With DFT (r2SCAN), we obtain for luzonite-type In₀.₂₅Ga₀.₇₅N an n-type DOS effective mass of 0.13 m_0, a NC (300 K) of 1.2e+18 cm⁻³, an energy separation to the next conduction band of 2.28 eV, a hole effective mass mh* of 1.1 m_0, a valence band DOS mass of 3.9 m_0 and a Nv at 300 K of 1.9e+20 cm⁻³.

With r2SCAN+rVV10, we obtain for C₁₃H₁₅NO₅S (space group P1̄, triclinic) an n-type DOS effective mass of 3.6 m_0, a NC (300 K) of 1.7e+20 cm⁻³, an energy separation to the next conduction band of 0.03 eV, a hole effective mass mh* of 5.9 m_0, a valence band DOS mass of 5.9 m_0 and a Nv at 300 K of 3.6e+20 cm⁻³.

With r2SCAN+rVV10, we obtain for Y₂SiBr₂ (space group P3̄m1, trigonal) an n-type DOS effective mass of 1.1 m_0, a NC (300 K) of 2.7e+19 cm⁻³, an energy separation to the next conduction band of 2.53 eV, a hole effective mass mh* of 1.1 m_0, a valence band DOS mass of 2.4 m_0 and a Nv at 300 K of 9.6e+19 cm⁻³.

With r2SCAN+U, we obtain for BaCaCrF₇ (space group P2/c, monoclinic) an n-type DOS effective mass of 7.0 m_0, a NC (300 K) of 4.7e+20 cm⁻³, a gap to the next-higher conduction band in the same spin channel of 0.00 eV, an energy of the opposite-spin conduction band minimum above the CBM of 0.83 eV, a hole effective mass mh* of 37 m_0 and a valence band DOS mass of 15 m_0.

Calculations on Rb₄InBr₅ (space group I4, tetragonal) with r2SCAN+rVV10 yield an n-type DOS effective mass of 5.1 m_0, a NC (300 K) of 2.9e+20 cm⁻³, an energy separation to the next conduction band of 0.33 eV, a hole effective mass mh* of 1.2 m_0, a valence band DOS mass of 4.5 m_0 and a Nv at 300 K of 2.4e+20 cm⁻³.

Calculations on C14H15NO2S (space group P-1) with r2SCAN+rVV10 yield an n-type DOS effective mass of 6.0 m_0, a NC (300 K) of 3.7e+20 cm⁻³, an energy separation to the next conduction band of 0.09 eV, a hole effective mass mh* of 11 m_0, a valence band DOS mass of 12 m_0 and a Nv at 300 K of 1e+21 cm⁻³.

With r2SCAN+U, we obtain for MnScF₇ (space group P2₁, monoclinic) an n-type DOS effective mass of 38 m_0, a NC (300 K) of 5.9e+21 cm⁻³, a gap to the next-higher conduction band in the same spin channel of 0.00 eV, a hole effective mass mh* of 11 m_0, a valence band DOS mass of 9.4 m_0 and a Nv at 300 K of 7.2e+20 cm⁻³.

Calculations on HgZr₄S₈ (space group R3̄m, rhombohedral) with r2SCAN+rVV10 yield an n-type DOS effective mass of 3.7 m_0, a NC (300 K) of 1.8e+20 cm⁻³, an energy separation to the next conduction band of 0.00 eV, a hole effective mass mh* of 0.24 m_0, a valence band DOS mass of 0.26 m_0 and a Nv at 300 K of 3.3e+18 cm⁻³.

Calculations on MgS (space group R3m) with DFT (r2SCAN) yield an n-type DOS effective mass of 0.28 m_0, a NC (300 K) of 3.7e+18 cm⁻³, an energy separation to the next conduction band of 1.37 eV, a hole effective mass mh* of 1.6 m_0, a valence band DOS mass of 2.3 m_0 and a Nv at 300 K of 8.6e+19 cm⁻³.

With r2SCAN+U, we obtain for BiFeSc2O6 (space group R3) an n-type DOS effective mass of 24 m_0, a NC (300 K) of 2.9e+21 cm⁻³, a gap to the next-higher conduction band in the same spin channel of 0.01 eV, a hole effective mass mh* of 3.3 m_0, a valence band DOS mass of 3.4 m_0 and a Nv at 300 K of 1.6e+20 cm⁻³.

Calculations on RbLiBaF4 (space group Cmcm) with DFT (r2SCAN) yield an n-type DOS effective mass of 0.67 m_0, a NC (300 K) of 1.4e+19 cm⁻³, an energy separation to the next conduction band of 0.29 eV, a hole effective mass mh* of 4.5 m_0, a valence band DOS mass of 7.4 m_0 and a Nv at 300 K of 5e+20 cm⁻³.

With DFT (r2SCAN), we obtain for Na3LiCuTeO6 (space group C2) an n-type DOS effective mass of 7.2 m_0, a NC (300 K) of 4.9e+20 cm⁻³, a gap to the next-higher conduction band in the same spin channel of 1.82 eV, an energy of the opposite-spin conduction band minimum above the CBM of 0.98 eV, a hole effective mass mh* of 15 m_0 and a valence band DOS mass of 8.4 m_0.